Computed values

formula, system, theory, "distance from the Si atom to its nearest neighbour, O (charge +4) [Å]"
cubic La₂O₃, Si interstitial (Siᵢ), r²SCAN, 1.64